## Zn4N (zinc nitride) (#221)
LDA results
density of electronic states g(E) within roughly 0.2 eV on either side of the Fermi level: 0.347 states/eV per atom